Simulation summary

crystal; case; functional; remark; in-plane IR intensity per cell (x + y) [km/mol]
β-Si3N4(0001) with 6.0 NH2 and 6.0 NH per nm²; "band of the umbrella of CH3 bonded to C (mixed with the wag of CH2 bonded to C and N; 2 modes per cell) at the reacting site before the step N-Hf(NH2)(NEtMe)2* + NH3 → N-Hf(NH2)2(NEtMe)* + HNEtMe (earlier: Hf(NEtMe)4 binds at N-H and loses NEtMe as HNEtMe, then NH3 replaces the grafted group's NEtMe with NH2, releasing HNEtMe), 1.5 nm² cell"; DFT (PBEsol); "not checked against measurements; rough, from few k-points"; 22